{"compound": "gaseous Ir(CO)3", "system": "name: tricarbonyliridium", "method": "binary-encounter-Bethe (BEB) theory on Hartree-Fock orbitals with an ωB97M-V threshold", "remark": "not checked against measurements; Hartree-Fock's electronic state may differ from DFT's", "total EI cross section (50 eV) [Å²]": 11.7, "total EI cross section (70 eV) [Å²]": 12.9, "total EI cross section (100 eV) [Å²]": 13.1, "total EI cross section (200 eV) [Å²]": 11.1, "total EI cross section (500 eV) [Å²]": 6.86, "total EI cross section (1000 eV) [Å²]": 4.26}
{"compound": "gaseous Rh(EtCp)2", "system": "name: bis(ethylcyclopentadienyl)rhodium", "method": "binary-encounter-Bethe (BEB) theory on Hartree-Fock orbitals with an ωB97M-V threshold", "remark": "not checked against measurements; Hartree-Fock's electronic state may differ from DFT's", "total EI cross section (50 eV) [Å²]": 35.6, "total EI cross section (70 eV) [Å²]": 37.7, "total EI cross section (100 eV) [Å²]": 36.8, "total EI cross section (200 eV) [Å²]": 29.3, "total EI cross section (500 eV) [Å²]": 17.3, "total EI cross section (1000 eV) [Å²]": 10.5}
{"compound": "gaseous Hf(SH)", "system": "name: (sulfanyl)hafnium", "method": "binary-encounter-Bethe (BEB) theory on Hartree-Fock orbitals with an ωB97M-V threshold", "remark": "not checked against measurements; its ionization threshold is unsure; Hartree-Fock's electronic state may differ from DFT's", "total EI cross section (50 eV) [Å²]": 10.3, "total EI cross section (70 eV) [Å²]": 9.98, "total EI cross section (100 eV) [Å²]": 9.10, "total EI cross section (200 eV) [Å²]": 6.66, "total EI cross section (500 eV) [Å²]": 3.70, "total EI cross section (1000 eV) [Å²]": 2.20}
{"compound": "gaseous ZrMeF", "system": "name: fluoro(methyl)zirconium", "method": "binary-encounter-Bethe (BEB) theory on Hartree-Fock orbitals with an ωB97M-V threshold", "remark": "not checked against measurements; Hartree-Fock's electronic state may differ from DFT's; a ground state's spin is unsure", "total EI cross section (50 eV) [Å²]": 8.72, "total EI cross section (70 eV) [Å²]": 9.07, "total EI cross section (100 eV) [Å²]": 8.79, "total EI cross section (200 eV) [Å²]": 7.03, "total EI cross section (500 eV) [Å²]": 4.19, "total EI cross section (1000 eV) [Å²]": 2.56}
{"compound": "gaseous Rh(CO)(N2)", "system": "name: carbonyl(dinitrogen)rhodium", "method": "binary-encounter-Bethe (BEB) theory on Hartree-Fock orbitals with an ωB97M-V threshold", "remark": "not checked against measurements; Hartree-Fock's electronic state may differ from DFT's", "total EI cross section (50 eV) [Å²]": 9.80, "total EI cross section (70 eV) [Å²]": 10.7, "total EI cross section (100 eV) [Å²]": 10.8, "total EI cross section (200 eV) [Å²]": 9.16, "total EI cross section (500 eV) [Å²]": 5.69, "total EI cross section (1000 eV) [Å²]": 3.53}
{"compound": "gaseous SiMeI2", "system": "name: diiodo(methyl)silicon", "method": "binary-encounter-Bethe (BEB) theory on Hartree-Fock orbitals with an ωB97M-V threshold", "remark": "not checked against measurements", "total EI cross section (50 eV) [Å²]": 16.4, "total EI cross section (70 eV) [Å²]": 16.3, "total EI cross section (100 eV) [Å²]": 14.9, "total EI cross section (200 eV) [Å²]": 10.9, "total EI cross section (500 eV) [Å²]": 6.02, "total EI cross section (1000 eV) [Å²]": 3.55}
{"compound": "gaseous Ga(C5Me5)Me", "system": "name: methyl(pentamethylcyclopentadienyl)gallium", "method": "binary-encounter-Bethe (BEB) theory on Hartree-Fock orbitals with an ωB97M-V threshold", "remark": "not checked against measurements", "total EI cross section (50 eV) [Å²]": 28.8, "total EI cross section (70 eV) [Å²]": 30.3, "total EI cross section (100 eV) [Å²]": 29.4, "total EI cross section (200 eV) [Å²]": 23.3, "total EI cross section (500 eV) [Å²]": 13.7, "total EI cross section (1000 eV) [Å²]": 8.39}
{"compound": "gaseous Sn(iPr)(NMe2)2", "system": "name: bis(dimethylamido)(isopropyl)tin", "method": "binary-encounter-Bethe (BEB) theory on Hartree-Fock orbitals with an ωB97M-V threshold", "remark": "not checked against measurements", "total EI cross section (50 eV) [Å²]": 26.3, "total EI cross section (70 eV) [Å²]": 27.7, "total EI cross section (100 eV) [Å²]": 26.8, "total EI cross section (200 eV) [Å²]": 21.1, "total EI cross section (500 eV) [Å²]": 12.3, "total EI cross section (1000 eV) [Å²]": 7.40}
{"compound": "gaseous Cu(acac)(NH3)", "system": "name: (acetylacetonato)(ammine)copper", "method": "binary-encounter-Bethe (BEB) theory on Hartree-Fock orbitals with an ωB97M-V threshold", "remark": "not checked against measurements; its ionization threshold is unsure; Hartree-Fock's electronic state may differ from DFT's", "total EI cross section (50 eV) [Å²]": 18.0, "total EI cross section (70 eV) [Å²]": 19.8, "total EI cross section (100 eV) [Å²]": 20.2, "total EI cross section (200 eV) [Å²]": 17.3, "total EI cross section (500 eV) [Å²]": 11.0, "total EI cross section (1000 eV) [Å²]": 6.95}
{"compound": "gaseous SiH2(thf)", "system": "name: dihydrido(tetrahydrofuran)silicon", "method": "binary-encounter-Bethe (BEB) theory on Hartree-Fock orbitals with an ωB97M-V threshold", "remark": "not checked against measurements", "total EI cross section (50 eV) [Å²]": 15.0, "total EI cross section (70 eV) [Å²]": 15.6, "total EI cross section (100 eV) [Å²]": 15.0, "total EI cross section (200 eV) [Å²]": 11.8, "total EI cross section (500 eV) [Å²]": 6.83, "total EI cross section (1000 eV) [Å²]": 4.13}
{"compound": "gaseous Si2H4", "system": "name: disilene", "method": "binary-encounter-Bethe (BEB) theory on Hartree-Fock orbitals with an ωB97M-V threshold", "remark": "not checked against measurements", "total EI cross section (50 eV) [Å²]": 9.03, "total EI cross section (70 eV) [Å²]": 8.80, "total EI cross section (100 eV) [Å²]": 7.97, "total EI cross section (200 eV) [Å²]": 5.71, "total EI cross section (500 eV) [Å²]": 3.10, "total EI cross section (1000 eV) [Å²]": 1.82}
{"compound": "gaseous Ti(NMe2)2(OH)", "system": "name: bis(dimethylamido)(hydroxo)titanium", "method": "binary-encounter-Bethe (BEB) theory on Hartree-Fock orbitals with an ωB97M-V threshold", "remark": "not checked against measurements; Hartree-Fock's electronic state may differ from DFT's", "total EI cross section (50 eV) [Å²]": 19.5, "total EI cross section (70 eV) [Å²]": 20.9, "total EI cross section (100 eV) [Å²]": 20.6, "total EI cross section (200 eV) [Å²]": 16.7, "total EI cross section (500 eV) [Å²]": 9.96, "total EI cross section (1000 eV) [Å²]": 6.08}
{"compound": "gaseous RhCp(thf)", "system": "name: (cyclopentadienyl)(tetrahydrofuran)rhodium", "method": "binary-encounter-Bethe (BEB) theory on Hartree-Fock orbitals with an ωB97M-V threshold", "remark": "not checked against measurements; Hartree-Fock's electronic state may differ from DFT's", "total EI cross section (50 eV) [Å²]": 27.1, "total EI cross section (70 eV) [Å²]": 28.8, "total EI cross section (100 eV) [Å²]": 28.2, "total EI cross section (200 eV) [Å²]": 22.7, "total EI cross section (500 eV) [Å²]": 13.5, "total EI cross section (1000 eV) [Å²]": 8.24}
{"compound": "gaseous Bi(OMe)", "system": "name: methoxobismuth", "method": "binary-encounter-Bethe (BEB) theory on Hartree-Fock orbitals with an ωB97M-V threshold", "remark": "not checked against measurements", "total EI cross section (50 eV) [Å²]": 8.90, "total EI cross section (70 eV) [Å²]": 9.12, "total EI cross section (100 eV) [Å²]": 8.67, "total EI cross section (200 eV) [Å²]": 6.70, "total EI cross section (500 eV) [Å²]": 3.86, "total EI cross section (1000 eV) [Å²]": 2.32}
{"compound": "gaseous Hf(NH2)(NMe2)3", "system": "name: amidotris(dimethylamido)hafnium", "method": "binary-encounter-Bethe (BEB) theory on Hartree-Fock orbitals with an ωB97M-V threshold", "remark": "not checked against measurements; Hartree-Fock's electronic state may differ from DFT's", "total EI cross section (50 eV) [Å²]": 28.2, "total EI cross section (70 eV) [Å²]": 30.1, "total EI cross section (100 eV) [Å²]": 29.5, "total EI cross section (200 eV) [Å²]": 23.6, "total EI cross section (500 eV) [Å²]": 13.9, "total EI cross section (1000 eV) [Å²]": 8.43}
{"compound": "gaseous IrCp(C2H4)2", "system": "name: (cyclopentadienyl)bis(ethylene)iridium", "method": "binary-encounter-Bethe (BEB) theory on Hartree-Fock orbitals with an ωB97M-V threshold", "remark": "not checked against measurements; Hartree-Fock's electronic state may differ from DFT's", "total EI cross section (50 eV) [Å²]": 26.0, "total EI cross section (70 eV) [Å²]": 27.4, "total EI cross section (100 eV) [Å²]": 26.6, "total EI cross section (200 eV) [Å²]": 21.1, "total EI cross section (500 eV) [Å²]": 12.4, "total EI cross section (1000 eV) [Å²]": 7.52}